| Formula | Space group | Case | Theory | Remark | E$_{f}$ [eV] |
|---|---|---|---|---|---|
| BaSn$_{2}$O$_{3}$ | Pca2$_{1}$, No. 29 | neutral v$_{O}$ (site 3 of 3), 24-atom supercell, elemental reference states | TM | doubtful: it includes the strain energy of another functional's geometry | 4.01 |
| Ba$_{6}$RhSb$_{2}$ | P31m, No. 157 | neutral Rh$_{Sb}$, 27-atom supercell, elemental reference states | r2SCAN | doubtful: it includes the strain energy of another functional's geometry | 2.81 |
| LiMgPtSb | F-43m, No. 216 | neutral Mg$_{Li}$, 32-atom supercell, elemental reference states | HSE06 | doubtful: it includes the strain energy of another functional's geometry | 1.91 |
| CaYSe$_{2}$F | P4/nmm, No. 129 | neutral Y$_{Ca}$, 30-atom supercell, elemental reference states | r2SCAN+D3(BJ)-ATM | - | -1.17 |
| YPdAl$_{5}$ | P4/mmm, No. 123 | neutral H$_{i}$, 28-atom supercell, elemental reference states | r2SCAN | - | 0.19 |
| Ag$_{3}$TaSSe$_{3}$ | R3m, No. 160 | neutral v$_{Ag}$, 32-atom supercell, elemental reference states | PBEsol | - | 0.94 |
| HfZrSe$_{3}$Te | P-3m1, No. 164 | neutral v$_{Se}$ (site 1 of 3), 36-atom supercell, elemental reference states | rVV10 | - | 3.54 |
| Ba$_{2}$Ga$_{3}$Al$_{4}$Ge | P-4m2, No. 115 | neutral Ga$_{i}$, 40-atom supercell, elemental reference states | r2SCAN | - | 2.31 |
| Cd$_{6}$SSe$_{5}$ | Cmmm, No. 65 | neutral v$_{Cd}$ (site 4 of 4), 24-atom supercell, elemental reference states | HSE06 | doubtful: it includes the strain energy of another functional's geometry | 3.17 |
| La$_{5}$GeSi$_{2}$ | Fmmm, No. 69 | neutral v$_{Si}$, 32-atom supercell, elemental reference states | PBEsol | - | 2.62 |
| Zr3FeAl3Si2 | P31m | neutral Si vacancy, 27-atom cell, from the pure elements | HSE06 | doubtful: it includes the strain energy of another functional's geometry | 2.54 |
| Nb$_{3}$Cu | P4/nmm, No. 129 | neutral Cu$_{Nb}$ (next to 1 Cu and 13 Nb), Cu-rich environment, 32 atoms per supercell | HSE06 | doubtful: it includes the strain energy of another functional's geometry | 0.89 |
| HfTaSe$_{2}$Te$_{2}$ | P-1, No. 2 | neutral v$_{Te}$ (next to 1 Hf and 2 Ta), 24-atom supercell, elemental reference states | r2SCAN | doubtful: it includes the strain energy of another functional's geometry | 2.08 |
| SnSi5CGe5 | Pmm2 | neutral Si vacancy (site 1 of 5), 48-atom cell, from the pure elements | PET-MAD-S 1.6 (machine-learned potential) | - | 2.53 |
| Zr$_{2}$Ru$_{3}$PdSi$_{3}$ | Amm2, No. 38 | neutral v$_{Zr}$, 36-atom supercell, elemental reference states | PBEsol | - | 3.26 |
| Sn$_{2}$Si$_{7}$C | R3m, No. 160 | neutral v$_{Sn}$ (next to 3 C and 1 Si), 40-atom supercell, elemental reference states | LDA | doubtful: it includes the strain energy of another functional's geometry | 3.91 |
| YScCu | P31m, No. 157 | neutral v$_{Sc}$, 27-atom supercell, elemental reference states | PET-MAD-S 1.6 (machine-learned potential) | - | 1.34 |
| Sn$_{2}$Pt$_{2}$SSe$_{7}$ | P1, No. 1 | neutral Se$_{Pt}$ (next to 6 Se), 36-atom supercell, elemental reference states | r2SCAN+rVV10 | - | 2.01 |
| CaScHf2N4 | Imma | neutral Hf vacancy (site 2 of 2), 32-atom cell, from the pure elements | PET-OMat-S (machine-learned potential) | - | 6.92 |
| In$_{5}$AlAs$_{6}$ | P-1, No. 2 | neutral As$_{Al}$, 48-atom supercell, elemental reference states | LDA | doubtful: it includes the strain energy of another functional's geometry | 0.72 |
| Y$_{6}$BiP$_{2}$Te$_{3}$ | P-1, No. 2 | neutral H$_{i}$, 36-atom supercell, elemental reference states | PBEsol | - | 0.05 |
| MgCdZn4O6 | Pm | neutral O vacancy (site 5 of 6), 24-atom cell, from the pure elements | mBEEF | doubtful: it includes the strain energy of another functional's geometry | 4.77 |
| CaLa$_{2}$Zn | Immm, No. 71 | neutral Ca$_{La}$, 36-atom supercell, elemental reference states | HSE06 | doubtful: it includes the strain energy of another functional's geometry | 0.41 |
| Sc$_{8}$As$_{3}$Te$_{4}$S | R-3m, No. 166 | neutral v$_{Sc}$ (next to 3 As and 3 Te), 32-atom supercell, elemental reference states | optB88-vdW | doubtful: it includes the strain energy of another functional's geometry | 1.99 |
| BaLaAuTe$_{3}$ | P2$_{1}$/m, No. 11 | neutral Ba$_{La}$, 24-atom supercell, elemental reference states | PET-OMat-S (machine-learned potential) | - | 0.94 |
| CeMo$_{2}$CSi$_{2}$ | P4/mmm, No. 123 | neutral v$_{Ce}$, 24-atom supercell, elemental reference states | rVV10 | doubtful: it includes the strain energy of another functional's geometry | 4.46 |
| Sn5Ge4Si3 | Cm | neutral Si-on-Sn antisite (next to 1 Ge, 1 Si and 2 Sn), 36-atom cell, from the pure elements | HSE06 | doubtful: it includes the strain energy of another functional's geometry | -0.34 |
| GaAl6P4As3 | R3m | neutral Al-on-As antisite (site 1 of 3), 42-atom cell, from the pure elements | HSE06 | doubtful: it includes the strain energy of another functional's geometry | 4.33 |
| MgTi$_{2}$Pd$_{9}$ | P4/mmm, No. 123 | neutral Pd$_{Mg}$, 48-atom supercell, elemental reference states | HSE06 | doubtful: it includes the strain energy of another functional's geometry | 2.30 |
| NbFe$_{2}$In | Fm-3m, No. 225 | neutral In$_{Fe}$, 32-atom supercell, elemental reference states | PBEsol | doubtful | 2.36 |
| Sc$_{6}$Sn$_{2}$N | Fm-3m, No. 225 | neutral Sn$_{i}$, 36-atom supercell, elemental reference states | PBEsol | - | 2.71 |
| Mg$_{3}$Zn$_{8}$Sn | P3m1, No. 156 | neutral Sn$_{Mg}$ (next to 3 Mg, 1 Sn and 12 Zn), 36-atom supercell, elemental reference states | HSE06 | doubtful: it includes the strain energy of another functional's geometry | 0.88 |